LaIrSn [Pnma] by r²SCAN → E_f -0.9 eV/atom